Simulation summary

| formula | space group | system | theory | remark | result | experiment |
|---|---|---|---|---|---|---|
| RuGe | Pnma | - | rVV10 | - | near-Fermi-level density of states (DOS, window half-width ≈ 0.4 eV) 0.870 states/eV per atom | - |
| K3RbCu2Sb2 | Pm, monoclinic | - | MACE-MPA-0 (machine-learned potential) | - | frequency of the lowest Γ-point optical mode (negative values denote imaginary frequencies) 44.86 cm⁻¹ | - |
| Cu2AlInSe4 | I-4, tetragonal | - | HSE06 | - | computed band-gap energy 1.48 eV | - |
| SrMgAl | P4/nmm, tetragonal | - | PBEsol | without LO-TO splitting | highest optical phonon frequency at Γ 247 cm⁻¹ | - |
| YLuInF7 | Amm2 | on the lattice of LuScInF7 | LDA | - | computed minimum direct energy gap 4.207 eV | - |
| Y2C3N6 | C2/m, monoclinic | - | r2SCAN | - | average electronic part of the relative permittivity 4.208; n∞ (orientational average) 2.051 | - |
| Co3Cu | P4/mmm, tetragonal | - | r2SCAN | - | total magnetic moment per atom 1.36 μB per atom | - |
| blue gold (AuIn2) | - | uniaxially strained by +0.8% along [111] | AM05 | without LO-TO splitting | highest optical phonon frequency at Γ 132 cm⁻¹ | - |
| In7PSb6 | I-4m2, tetragonal | - | SevenNet-0 (machine-learned potential) | without LO-TO splitting | highest optical phonon frequency at Γ 253 cm⁻¹ | - |
| Cs2AgBiCl6 double perovskite | Fm-3m | -1.6% biaxial strain in the (001) plane | r2SCAN | - | computed band-gap energy 2.08 eV | unstrained Cs2AgBiCl6 (elpasolite (double perovskite), Fm-3m): band gap = 2.77 eV (powder, indirect) |
| GeSn2 | P3m1 | +1.5% uniaxial strain along [0001] | vdW-DF-cx | - | near-Fermi-level density of states (DOS, window half-width ≈ 0.4 eV) 0.157 states/eV per atom | - |
| LaLiOSe | P4/nmm, tetragonal | - | PBEsol | - | hole conductivity effective mass (directional harmonic mean) 0.583 mₑ; isotropic shear modulus μ (Hill approximation) 39.69 GPa; aggregate Young's modulus Y (VRH) 98.46 GPa; C11 142.7 GPa; C12 33.40 GPa | - |